Compound	System	Method	Remark	EA [eV]
PdTe2	sheet, +1% biaxial strain in its plane	GGA-PBEsol	-	3.95
ordered GeS0.25Se0.25Te0.5	2D sheet	LDA	doubtful	4.04
SnSSe	sheet	LDA	-	5.31
ordered Bi2Se0.5Te2.5	2D sheet	GGA-PBE	doubtful	4.69
SnTe	sheet, +1.5% uniaxial strain in its plane, at right angles to a shortest lattice vector	GGA-PBE	doubtful: the k-points may have missed a band edge, or a crossing of bands	3.51
BiScSeTe2	sheet, +4.8% uniaxial strain along a shortest lattice vector, other dimensions held	GGA-PBE	-	4.76
MoSSe	2D sheet	revPBE	-	4.01
Bi2InSb3Se9	sheet	HSE06@PBE	doubtful	4.48
MoSe2	sheet	TPSS	-	3.85
PbS	sheet	HSE06@PBE	-	2.60
GeSe	2D sheet, uniaxially strained by +2.4% along a shortest lattice vector	HSEsol	doubtful: the k-points may have missed a band edge, or a crossing of bands	3.43
AlI3	2D sheet, +2% in-plane biaxial strain	HSE	-	3.55
V2MoO8	2D sheet, uniaxially strained by +1% along a shortest lattice vector	HSE	doubtful	6.89
ordered WS0.5Se1.5	2D sheet	PBE+SOC	doubtful	3.88
HfNI	2D sheet, -2% in-plane biaxial strain	optB88-vdW	-	4.16
GaS	2D sheet, +6% in-plane uniaxial strain perpendicular to the shortest lattice vector, other dimensions fixed	GGA-PBE	-	4.50